LAK on r2SCAN geometries gives an O atom (bonded to 2 In, 1 Ga and 1 Zn; 2.57 Å from the defect) at an O vacancy (charge +2; the missing O was bonded to 3 In; nearest metals In at 2.1 Å, In at 2.2 Å, In at 2.4 Å, Ga at 3.2 Å and In at 3.3 Å) in InGaZnO₄ (amorphous) (remark: such values missed their lab check; a learned potential made the glass) a ¹⁷O quadrupole coupling constant (C_Q) of -3.39 MHz.
PBEsol gives the band of the antisymmetric deformation of CH3 bonded to N (4 modes per cell) at the reacting site after the step O-HfCl3* + Me2NNH2 → O-HfCl2(NHNMe2)* + HCl (earlier: HfCl4 binds at O-H and loses Cl as HCl) on α-cristobalite SiO₂(101) surface with 4.9 single silanol groups per nm² (cell area 1.6 nm²) (remark: such values missed their lab check in r2SCAN+rVV10; the product may have lower forms) an intensity-weighted band centre (harmonic) of 1420 cm⁻¹.
r2SCAN+rVV10//rev-vdW-DF2 predicts that the CH₃C(O)CHC(CH₂)O elimination step Ir(CH₃C(O)CHC(CH₂)O)(acac)2* ⟶ Ir(acac)2* + CH₃C(O)CHC(CH₂)O* on an Ir(100) slab (acac: acetylacetonate) (remark: this method puts whole depositions too far uphill) has an energy change of the surface reaction, each species adsorbed on its own of -1.28 eV.
LAK on r2SCAN geometries gives a Ga atom (bonded to 4 O; 3.96 Å from the defect) at an O vacancy (charge +2; the missing O was bonded to 3 Ga; nearest metals Ga at 2.1 Å, Ga at 2.3 Å, Ga at 2.7 Å, Ga at 2.7 Å and Ga at 3.8 Å) in amorphous In-Ga oxide (In:Ga = 1:5) (remark: such values missed their lab check; a learned potential made the glass) a gallium-71 quadrupolar coupling C_Q of 31.9 MHz.
DLPNO-CCSD(T)/CBS//B3LYP-D4 plus ωB97M-V/SMD solvation gives the reaction of HCl with Ge(OH)₃(NHGeF₃) in water to give GeF₃Cl and Ge(OH)₃(NH₂) (un-ionized molecules at 1 M in pure water, without explicit solvation) (remark: checked against only a few measurements) a Gibbs free energy of reaction at 25 °C of -13.5 kJ mol⁻¹.
r2SCAN+rVV10 predicts that the etch reaction CaO(s) + 2 HCl(g) + pyridine(g) → CaCl2(py)(g) + H2O(g) (py = pyridine) of CaO(s) in Fm-3m has an overall reaction energy, normalised to the number of atoms removed of -0.33 eV.
r2SCAN gives an In atom (bonded to 5 O; 3.49 Å from the defect) at an O vacancy holding one H (charge -1; as H on metal; the missing O was bonded to 2 In and 1 Ga; nearest metals Ga at 1.6 Å, In at 1.9 Å, In at 2.4 Å, In at 3.1 Å and Ga at 3.1 Å) in amorphous In-Ga-O with In:Ga = 2:1 (remark: such values missed their lab check, which had only other elements; a learned potential made the glass; metals trap two of the electrons, and in HSE06 such forms are almost never as stable as charge +1) a ¹¹⁵In NMR quadrupolar coupling parameter C_Q of 222 MHz and an electric field gradient asymmetry parameter of 0.58.
r2SCAN+rVV10 gives the ligand transfer F* + AlCl(CH3)2 → CH3* + AlFCl(CH3), which hands CH3 to a top Sr atom (originally bonded to 7 F) on SrF2(111) (1.29 nm² cell) a zero-point correction to the activation barrier from the adsorbed state of -0.04 eV, a difference in zero-point vibrational energy between the transition state and the separated reactants of 0.03 eV, a zero-point correction to the adsorption energy before reaction of 0.07 eV and a difference in zero-point vibrational energy between the separated products and the separated reactants of -0.04 eV.
r2SCAN gives Zn diffusion via vacancies in TaB₂ (tantalum boride) in P6/mmm, hexagonal (substitutional on the Ta site, paired with V_Ta) (remark: this method missed its lab check; the ideal crystal is unstable in this method; an upper bound) an activation energy of diffusion at a fixed vacancy concentration of 5.31 eV.
PBEsol on HSE06 geometries gives the (Ge_Ga + Fe_Ga) complex in monoclinic Ga₂O₃ (charge 0, spin 2, on the Ga site with 4 O at a mean 1.84 Å and the Ga site with 6 O at a mean 2.00 Å, about C1 symmetry, nucleus: Ga with 4 O at 1.81 to 1.86 Å, 3.36 Å from the atom with the most spin) (remark: the isotropic part lacks core polarization) an isotropic hyperfine parameter a(⁶⁹Ga) of 10.7 MHz and an anisotropic part (A∥ − a_iso)/2 of the ⁶⁹Ga hyperfine interaction of 0.76 MHz.
LDA on PBEsol geometries predicts that Ag randomly substituted for Rh in Rh in Fm-3m, cubic (2.9 defects per 100 lattice sites) has an electronic density of states at the Fermi energy, N(EF) of 1.2 states/(eV atom).
HSE06 predicts that the Hg_Ga defect in zinc-blende GaP in F-43m, cubic (charge 0, spin 1/2, about Cs symmetry, nucleus: P with 3 Ga at 2.32 to 2.35 Å and 1 Hg at 2.48 Å, 4.05 Å from the atom with the most spin, mean of 2 alike) (remark: probably depends on the cell's size; sensitive to the k-mesh; the isotropic part lacks core polarization) has a weakest principal phosphorus-31 hyperfine coupling of -12.2 MHz, a ³¹P principal hyperfine coupling constant (intermediate in magnitude) of -13.5 MHz and a ³¹P principal hyperfine coupling constant (largest in magnitude) of 57.6 MHz.
r2SCAN gives the (V_Al + Hf_Al) complex in α-Al₂O₃ in R-3c, rhombohedral (q = -2) (remark: such values missed their lab check) an initial-state O 1s core-level binding energy shift relative to the pristine crystal for an atom 1.1 Å from the defect center of -0.26 eV, an initial-state O 1s core-level binding energy shift relative to the pristine crystal for an atom 1.8 Å from the defect center of -0.82 eV, an initial-state O 1s core-level binding energy shift relative to the pristine crystal for an atom 2.0 Å from the defect center of -0.74 eV, an initial-state O 1s core-level binding energy shift relative to the pristine crystal for an atom 2.2 Å from the defect center of -0.82 eV, an initial-state O 1s core-level binding energy shift relative to the pristine crystal for an atom 2.4 Å from the defect center of -0.86 eV and an O 1s binding energy shift from the defect-free crystal in the initial-state approximation, for one atom 2.7 Å from the defect centre (lower value of 2 site types at this distance) of -0.78 eV.
rev-vdW-DF2 predicts that adsorbed Rh(CH₂CHCH₂) on RhAl(110) (mixed Al/Rh termination, Al precoverage 11.9 nm⁻²) (surface cell area 1.01 nm²) (remark: this method missed its lab check on clean surfaces) has a formation energy relative to Rh(s), CH₄(g) and H₂(g) of 0.71 eV.
LAK on r2SCAN geometries predicts that an H atom (neighbours Zn at 1.64 Å (which has 3 O), Zn at 1.67 Å (3 O); nearest O at 2.89 and 2.89 Å) at an O vacancy holding two H (charge +2; as one H on metal and a hydroxyl; the missing O was bonded to 1 Ga and 3 Zn; nearest metals Zn at 1.7 Å, Zn at 2.0 Å, Zn at 2.9 Å, Ga at 3.0 Å and Zn at 3.1 Å) in amorphous Ga-Zn oxide (Ga:Zn = 1:2) (remark: such values missed their lab check, which had only other elements; a learned potential made the glass; includes a lasting rearrangement of the glass; the sign means little, as η is near 1) has a quadrupolar coupling C_Q(²H) of -0.049 MHz and an electric field gradient asymmetry parameter of 0.99.
r2SCAN+rVV10 gives a shorted capacitor of tetragonal (P4mm) PbZr0.5Ti0.5O3 (001) between Rh(001) electrodes (16 cation planes thick, ending in (Zr,Ti)O2 below and PbO above, ordered alloy, fcc Rh strained to fit the film, single domain, polarized away from the top interface, at the interface that the polarization points toward) (remark: not checked against measurements; the electrode is strained by up to 6.0%; an interface reacted) an areal number density of film Ti to electrode Rh contacts of 12.6 per nm², a closest Ti(film)···Rh(electrode) contact of 2.70 Å and a mean interfacial bond length between film Ti and electrode Rh of 2.88 Å.
HSE06 predicts that a vanadium-for-La substitution in hexagonal La₂O₃ in P-3m1, trigonal (charge +1, spin 1/2, about Cs symmetry, nucleus: O with 1 V at 1.77 Å and 3 La at 2.61 to 2.72 Å, 1.77 Å from the atom with the most spin, mean of 2 alike) has an isotropic part of the ¹⁷O hyperfine tensor of 4.43 MHz, a ¹⁷O anisotropic HFCC A_aniso (A∥ = A_iso + 2A_aniso) of -2.76 MHz, a ¹⁷O NQCC of 0.91 MHz, an asymmetry parameter η of 0.63, an atomic spin population (Voronoi partitioning) of -0.016 electrons and an atomic s spin population ρs (PAW sphere) of -0.001 electrons.
LAK with a full core hole on r2SCAN geometries gives an O atom (of a hydroxyl; neighbours Ga at 1.86 Å (which has 4 O), Zn at 1.95 Å (4 O); H at 0.973 Å; 0.97 Å from the defect) at interstitial H (charge +1; as a hydroxyl; nearest metals Ga at 2.4 Å, Zn at 2.6 Å, Zn at 2.9 Å, Ga at 3.2 Å and Zn at 3.2 Å) in amorphous Ga-Zn oxide (Ga:Zn = 1:1) (1 eV broadening, energy scale calibrated to ZnO's measured peak) (remark: such values missed their lab check; a learned potential made the glass; includes a lasting rearrangement of the glass) a photon energy at which the O K-edge absorption cross section first reaches 0.25 Mb of 534.35 eV, a centroid energy of the O K-edge absorption spectrum between 528 and 548 eV of 539.47 eV, an energy of the 1st of 2 peaks in the oxygen K-edge X-ray absorption spectrum of 537.1 eV and an O K-edge NEXAFS peak energy (2nd peak out of 2) of 546.1 eV.
r2SCAN-D4/SMD//B3LYP-D4 with 12 explicit outer waters gives the aqueous equilibrium [ZnBr(H2O)5]⁺ + Br⁻ ⇌ [ZnBr2(H2O)2] + 3 H2O (remark: the same calculation in ωB97M-V/SMD missed its lab check; the method's mean absolute error on like measurements is 2.9 log units; a structure keeps a stray imaginary mode) a binding constant expressed as log10 K at 25 °C of 1.1.
r2SCAN on HSE06 geometries predicts that Ru on Ga's site in wurtzite GaN in P63mc (charge 0, spin 1/2, about Cs symmetry, nucleus: N with 3 Ga at 1.91 to 1.95 Å and 1 Ru at 2.03 Å, 2.03 Å from the atom with the most spin, mean of 2 alike) has a ¹⁴N nuclear quadrupole coupling constant of -0.57 MHz and an atomic spin population (Voronoi partitioning) of 0.072 electrons.
ωB97X-D3(BJ) predicts that the oxidative addition reaction CoCl₂ + H₂O → CoH(OH)Cl₂ in the gas phase (remark: a species has a lower, rearranged form) has a r_O–H (broken bond, product geometry) of 2.33 Å, a Mayer's bond order for the ruptured oxygen-hydrogen bond in the reaction product of 0.03, a length of the newly formed Co–O bond in the product of 1.70 Å, a Mayer bond order (MBO) of the newly formed Co–O bond in the product of 1.17, a length of the newly formed Co–H bond in the product of 1.41 Å and a Mayer bond order (MBO) of the newly formed Co–H bond in the product of 0.81.
r2SCAN gives Be on Mo's site in Mo3Si in Pm-3n (remark: not checked against measurements) a solution energy of Be relative to bulk Be and bulk Mo of 1.51 eV.
HSE06-D3(BJ)//r2SCAN+rVV10 predicts that the reaction SiH2Cl2(g) → SiH2Cl* + Cl* (dissociative adsorption; SiH2Cl goes to the Al rest atom and Cl to the Al adatom) at an adatom and the nearest rest atom (bare Al and bare Al) on clean AlN(0001)-2×2 with Al adatoms (1.00 nm² cell) (remark: not checked against measurements; other bonds change too; the product isn't quite the equation's) has a reaction energy relative to the separated reactants of -3.80 eV.
HSE06+D3(BJ)//r2SCAN+rVV10 predicts that Cu_6/GaAs(110) (clean surface) (most stable cluster geometry obtained, surface reaction not included) (remark: the same calculation in r2SCAN+rVV10 missed its lab check; an atom lies within the surface; the intact adatom is only metastable; a larger cell may hold a lower, longer shape; rests on an intact structure that is metastable against reacting with the surface) has an energy gain per atom on clustering of isolated adatoms (positive if clustering is favourable) of 0.71 eV.
ωB97M-V/SMD//B3LYP-D4 predicts that the attack of H₃PO₄ on SiF₃-OZr(OH)₃ (a cluster representing zirconium silicate) that breaks the Si–O bond in water (3 additional explicit H₂O, etchant at 1 mol L⁻¹, associative reaction path) (remark: this method missed its lab check; rough, as its top isn't a saddle; the metal has fewer neighbors than in many solids, so may react far more easily than its film; the metal may hold too few waters; forms with a further bridge, which can be much lower, were left out) has a gas-phase electronic contribution to the activation free energy at 25 °C of -56.1 kJ mol⁻¹, a solvation contribution to the Gibbs free energy of activation (implicit solvent, 25 °C) of 115.5 kJ mol⁻¹, a zero-point correction to the Gibbs free energy barrier at 25 °C of -2.9 kJ mol⁻¹, a thermal enthalpy contribution to the Gibbs free energy of activation at 25 °C of 1.5 kJ mol⁻¹ and an entropic component of the activation free energy (−TΔS, 25 °C) of -2.2 kJ mol⁻¹.
LAK on r2SCAN geometries predicts that an O atom (bonded to 3 In and 1 Zn; 3.69 Å from the defect) at an O vacancy holding one H (charge -1; as H on metal; the missing O was bonded to 1 In, 1 Ga and 1 Zn; nearest metals In at 1.8 Å, Zn at 2.1 Å, Ga at 2.3 Å, In at 3.2 Å and In at 3.3 Å) in amorphous In-Ga-Zn oxide (In:Ga:Zn = 2:3:1) (remark: such values missed their lab check; a learned potential made the glass; it may ionize in a larger cell; metals trap two of the electrons, and in HSE06 such forms are almost never as stable as charge +1; includes a lasting rearrangement of the glass) has a ¹⁷O quadrupole coupling constant (C_Q) of -3.52 MHz.
DD-r2SCAN gives the Au_Si defect in 3C-SiC in F-43m, cubic (spin state with total moment 2 μB for defect charge -1 and 1 μB for defect charge -2) (remark: the spin is unsure; such barriers missed their lab check, and real ones can be far lower) a classical electron-capture energy barrier from the crossing of the configuration-coordinate curves, initial charge -1 of 0.00 eV and a Marcus activation energy for electron capture by the defect in charge state -1 of 0.00 eV.
LAK on r2SCAN geometries gives a Zn atom (bonded to 5 O; to 4 O without the defect; 2.54 Å from the defect) at interstitial H (charge -1; as a hydroxyl; nearest metals Zn at 2.2 Å, In at 2.5 Å, Zn at 2.5 Å, Zn at 2.6 Å and Zn at 2.7 Å) in amorphous In-Zn-O with In:Zn = 1:2 (remark: such values missed their lab check; a learned potential made the glass; it may ionize in a larger cell; metals trap two of the electrons, and in HSE06 such forms are almost never as stable as charge +1; includes a lasting rearrangement of the glass) a ⁶⁷Zn quadrupolar coupling constant C_Q of -12.6 MHz.
r2SCAN on r2SCAN+rVV10 geometries gives an unsupported (001) nanosheet comprising 6 cationic layers of orthorhombic Pca21-ZrO₂ (P ∥ c, 1×2 supercell of area 53 Å², 2 OH⁻/H⁺ adsorbate pairs on the +/− polar faces, 2 Nd on Zr sites plus 1 V_O, dopants in the first cation layer at the − face) (remark: not checked against measurements) a solution energy of Nd taking up hexagonal Nd₂O₃ and giving off monoclinic ZrO₂ of -0.522 eV per Nd.
r2SCAN with HSE06 band edges predicts that the Hᵢ defect in luzonite-type Ga₃AlAs₄ (chemically ordered alloy, growth conditions giving the lowest formation energy, Δμ(H) = -0.71 eV with respect to elemental H) (remark: a lower state may be missing; not checked against measurements) has a charge-state +1 formation energy (EF at the VB maximum) of 1.33 eV, a charge-state 0 formation energy (EF at the VB maximum) of 2.70 eV, a charge-state -1 formation energy (EF at the VB maximum) of 3.08 eV and a defect formation energy with EF halfway between the VBM and CBM of 2.17 eV.
rev-vdW-DF2 predicts that Hf(NH₂)Br* + H* -> Hf(NH₂)* + HBr* on Hf/N-terminated HfN (100) (remark: this method missed its lab check; freeing the products takes more than this barrier; the path's real top is probably higher; probably too high; only an estimate, as no saddle converged; a reactant or product has no intact minimum) has an activation energy relative to the separately adsorbed reactants of 3.45 eV.
HISS predicts that the Sn_Zr defect in baddeleyite (ZrO₂) (spin state with total moment 1 μB for defect charge +1 and 0 μB for defect charge 0) (remark: from an extrapolated curve; such values missed their lab check) has a ΔE_rel at q = +1, initial geometry q = 0 of 1.32 eV and a Huang–Rhys factor in charge state +1, starting from the geometry of charge state 0 of 35.